Calculated properties

[DFT-r2SCAN] bixbyite diindium trioxide, Cd at the In position (Cd_In), In(C2) site, q = -1: distance of the cadmium atom from its nominal lattice position = 0.02 Å